Simulation summary

Q: What does r²SCAN, an upper bound give for SrBi2O6 in P-31m?
A: The depth of the polar well is 0.0 meV per atom and the barrier to reversing the polarisation is 0.0 meV per atom.

Q: What does r²SCAN, an upper bound give for B2Cs2O6Zr in R-3m, no. 166?
A: The depth of the polar well is 0.0 meV per atom and the barrier to reversing the polarisation is 0.0 meV per atom.